r2SCAN predicts that the (110) surface of Hf3Si [Pm-3m] (ending in half a plane of Hf over HfSi) has an E_vac − E_F of 3.29 eV.
r2SCAN+rVV10 with HSE06 band edges predicts that a F-on-O antisite defect in SnPO3F [P2_1/c, monoclinic] (site 4e at 0.24 0.58 0.98, in the growth that favours it most) has an E_form at the VBM (q = +1) of -1.48 eV and an E_form at the VBM (q = -1) of 3.96 eV.
r2SCAN predicts that the (111) surface of Ca2GaNbO6 [C2/m] (ending in 2 O over O, from the bulk band edges) has an EA of 2.90 eV.
HSE06 predicts that a (001)-oriented surface of NiPSe3 [C2/m, monoclinic] (3 Se termination above P, from the bulk band edges) has an EA of 3.76 eV.
r2SCAN gives a neutral O vacancy in NaGeTaO5 [C2/c] (site 8f at 0.2 0.44 0.91, O-rich) a defect formation energy of 3.96 eV.
HSE06 gives the complex formed by a Ca-on-Hf substitution and a La-on-Hf substitution in baddeleyite-type HfO2 a pair binding energy (positive = bound) for Ca(Hf)′′ + La(Hf)′ → (Ca(Hf)–La(Hf))′′′ of -0.30 eV.
HSE06 gives a (101)-oriented surface of tetragonal CsPb2Cl5 [I4/mcm, tetragonal] (half a plane of Cl termination above Cl and Pb, from the bulk band edges) a valence band maximum below the vacuum level of 7.41 eV.
r2SCAN gives a (001)-oriented surface of Ni2MnGa [I4/mmm, tetragonal] (half a plane of MnGa termination above 2 Ni) a local magnetic moment of the topmost Mn atoms of 4.01 μ_B and a local magnetic moment of the topmost Ni atoms of 0.54 μ_B.